Simulation summary

A 2D slab of WSeTe was studied in DFT-r2SCAN (remark: doubtful), where its electron affinity equals 3.18 eV. A 2D slab of ordered In0.5Ga0.5S0.5Se0.5 was studied in PBE+rVV10L (remark: doubtful: it includes the strain energy of another functional's geometry), where its heat of formation equals -0.50 eV/atom. A 2D slab of CdBr2 (cadmium bromide) was studied in PBE+D3(BJ), where its electron affinity equals 3.91 eV. Within DFT-PBEsol, ordered GaAl0.5In0.5O3 in Pm ((2+2) SL) is found to have a mean atomic volume of 11.1 A^3/atom. MoWS3Se in P3m1 (2 + 2 superlattice) was studied in PBE+D3(BJ), where its computed band gap equals 0.73 eV. Within DFT-PBEsol, NaAgCl2 in Pmmn ((2+2) SL) is found to have an average high-frequency dielectric constant of 3.708 and a polarization-averaged long-wavelength refractive index of 1.926. Within EAM (force field), Fe2CoNi in P4/mmm is found to have a mean atomic volume of 11.4 A^3/atom. Pt3PdSi2Ge2 in P1 (2 + 2 superlattice) was studied in DFT-PBEsol, where its heat of formation equals -0.62 eV/atom. Within DFT-r2SCAN, SnPtSSeTe2 in P3m1 (2 + 2 superlattice) (remark: doubtful: it includes the strain energy of another functional's geometry) is found to have a heat of formation of -0.28 eV/atom. GaAlCO in P3m1 was studied in DFT-PBE, where its heat of formation equals -0.74 eV/atom. A 2D slab of SiSSe (bilayer, 180° twist, Se on top of Si) was studied in HSE06@PBE, where its computed band gap equals 1.05 eV. Zr2NbNiSi4 in Pm was studied in DFT-PBEsol, where its mean density of states in a window of roughly ±0.4 eV centred on E_F equals 0.468 states/eV per atom.